Simulation summary

KBrCl₆ [C2/m]
functional: r2SCAN+rVV10
shortest Cl–Cl distance: 2.04 angstrom
minimum bromine–chlorine bond distance d_min: 2.40 angstrom
minimum potassium–chlorine bond distance d_min: 3.14 angstrom

CrV₂Te₄ [C2/m]
functional: r2SCAN
minimum vanadium–tellurium bond distance d_min: 2.71 angstrom
minimum chromium–tellurium bond distance d_min: 2.77 angstrom

HfRhPdCu [Pmmm]
functional: r2SCAN
minimum hafnium–rhodium bond distance d_min: 2.68 angstrom
minimum palladium–copper bond distance d_min: 2.68 angstrom

CsPdPu₂S₄ [Cmcm]
functional: r2SCAN
minimum palladium–sulfur bond distance d_min: 2.38 angstrom
minimum plutonium–sulfur bond distance d_min: 2.75 angstrom
minimum cesium–sulfur bond distance d_min: 3.34 angstrom

Rh₇Pt₅ [C2/m]
functional: r2SCAN
minimum rhodium–platinum bond distance d_min: 2.70 angstrom
shortest Rh–Rh distance: 2.70 angstrom

Sc₄PTe₂S [P2/m]
functional: r2SCAN
minimum scandium–phosphorus bond distance d_min: 2.59 angstrom
minimum scandium–sulfur bond distance d_min: 2.63 angstrom
minimum scandium–tellurium bond distance d_min: 2.96 angstrom

La₄SiSbTe₂ [P2/m]
functional: r2SCAN+rVV10
minimum lanthanum–silicon bond distance d_min: 3.08 angstrom
minimum lanthanum–antimony bond distance d_min: 3.19 angstrom
minimum lanthanum–tellurium bond distance d_min: 3.25 angstrom

Fe₄Ni [I4/m]
functional: r2SCAN
shortest Fe–Fe distance: 2.47 angstrom
minimum iron–nickel bond distance d_min: 2.47 angstrom